DFT results

formula	method	remark	bond dissociation energy (BDE) at 0 K [eV]
unimolecular decomposition of PHBr(g) to PBr(g) and H(g)	CCSD(T)//ωB97X-D3(BJ)	not checked against measurements	3.02
gas-phase TiF2(OH)2 fragmentation yielding TiF2(OH) and OH	PBE0-D3(BJ)//ωB97X-D3(BJ)	not checked against measurements	4.42
unimolecular decomposition of BBr2I(g) to BBrI(g) and Br(g)	r2SCAN-D4//ωB97X-D3(BJ)	not checked against measurements	4.08
unimolecular decomposition of VO(OH)(g) to V(OH)(g) and O(g)	B2GP-PLYP-D3(BJ)//ωB97X-D3(BJ)	not checked against measurements	6.65